Simulation summary

r2SCAN+rVV10 run on otherwise clean GaSb(110) surface, reaction Ga(CH3)2* → GaCH3* + CH3(g) (desorption of a radical) at a surface Sb atom, 1.58 nm² cell (remark: not checked against measurements; includes a rearrangement of the surface) finished: desorption energy = 2.43 eV
r2SCAN+rVV10 run on otherwise clean InP(111)A-2×2, reaction CH3* → CH3(g) (desorption of a radical) at a surface In atom, a neighbouring P bears nothing, 1.80 nm² cell (remark: not checked against measurements) finished: desorption energy = 1.02 eV
r2SCAN+rVV10 run on otherwise clean InAs(110) surface, reaction C2H5* → C2H5(g) (desorption of a radical) at a surface In atom, a neighbouring As bears nothing, 1.57 nm² cell (remark: not checked against measurements) finished: desorption energy = 0.84 eV